Simulation summary

Zn2Pt2IrNiTa2 (C222, no. 21), -1.6% isotropic strain within the (001) plane by SOGGA -> density of states within about 0.2 eV of the Fermi level 0.586 states/eV per atom, energy relative to the unstrained cell 10.64 meV/atom, mean in-plane stress, positive in tension -7.394 GPa
AgV3 (Cmmm, no. 65) by SCAN -> density of states within about 0.2 eV of the Fermi level 1.048 states/eV per atom, mean Fermi velocity 2.858 10⁵ m/s
BaCaAg2Sn2 (Imm2), -0.75% biaxial strain in the (100) plane by DFT (PBEsol) -> density of states within about 0.2 eV of the Fermi level 0.362 states/eV per atom, energy relative to the unstrained cell 0.694 meV/atom, mean in-plane stress, positive in tension -0.580 GPa
GeTaSi2C3Sn (Cm, no. 8) by DFT-LDA -> density of states within about 0.2 eV of the Fermi level 0.363 states/eV per atom
TiVGe4 (C2/m, no. 12) by optB88-vdW -> density of states within about 0.2 eV of the Fermi level 0.591 states/eV per atom
RhCaGe3 (I4mm, no. 107) by rSCAN -> density of states within about 0.2 eV of the Fermi level 0.337 states/eV per atom
GaCuPdIr (F-43m, no. 216) by optB88-vdW -> density of states within about 0.2 eV of the Fermi level 0.371 states/eV per atom, mean Fermi velocity 5.452 10⁵ m/s
FeB-type TiSi (Pnma, no. 62), +1% isotropic strain within the (001) plane by DFT (r2SCAN) -> density of states within about 0.2 eV of the Fermi level 0.277 states/eV per atom, energy relative to the unstrained cell 2.955 meV/atom, mean in-plane stress, positive in tension 3.197 GPa
Co5Mo (Cmmm, no. 65), same cell size and shape as MoPd5 by BLYP (remark: doubtful) -> density of states within about 0.2 eV of the Fermi level 1.726 states/eV per atom, spin polarisation near the Fermi level -52.61 %, largest spin moment on one atom 1.568 μB
NiFe2ZnN (P4/mmm) by N12 -> density of states within about 0.2 eV of the Fermi level 0.825 states/eV per atom, spin polarisation near the Fermi level -24.17 %, largest spin moment on one atom 1.629 μB
GaAgY2 (P4/mmm, no. 123) by hybrid DFT (HSE06) -> density of states within about 0.2 eV of the Fermi level 0.504 states/eV per atom, mean Fermi velocity 4.751 10⁵ m/s
YLaSeTe (R3m, no. 160) by LDA (VWN) -> density of states within about 0.2 eV of the Fermi level 0.492 states/eV per atom, mean Fermi velocity 4.012 10⁵ m/s